Simulation summary

DFT (r2SCAN) run on Nb3GaSi in Cmmm, (210) surface finished: γ_surf = 2.49 J m-2
DFT (r2SCAN) run on Ba2(CN2)F2 in P-3m1, (0001) surface finished: γ_surf = 0.38 J m-2